First-principles data

We ran MACE-MPA-0 (machine-learned potential) on Ba2O9SrTi2Zr in Cmmm (remark: without LO-TO splitting) and found that its top zone-centre optical mode is 780 cm⁻¹.
We ran PET-OMat-S (machine-learned potential) on Ge3N8Si3 in R3 (remark: without LO-TO splitting) and found that its top zone-centre optical mode is 880 cm⁻¹.
We ran PBEsol on Ga2InN6Sc3 in P3m1 (-3.6% biaxial strain in the (0001) plane, other dimensions held) (remark: without LO-TO splitting) and found that its top zone-centre optical mode is 719 cm⁻¹.
When Ge2MgO6Zn in R3 is calculated with SevenNet-0 (machine-learned potential) (remark: without LO-TO splitting), the top zone-centre optical mode is 663 cm⁻¹.
When Cd2GeSiO6 in R3 is calculated with r²SCAN (remark: without LO-TO splitting), the top zone-centre optical mode is 746 cm⁻¹.
When C2WZr in P4/mmm is calculated with PBEsol (remark: without LO-TO splitting), the top zone-centre optical mode is 700 cm⁻¹.
When ClI3Na4 in Pm-3m is calculated with PBE (remark: without LO-TO splitting), the top zone-centre optical mode is 140 cm⁻¹.
We ran PET-OMat-S (machine-learned potential) on ZrNbCSi in R3m (remark: without LO-TO splitting) and found that its top zone-centre optical mode is 593 cm⁻¹.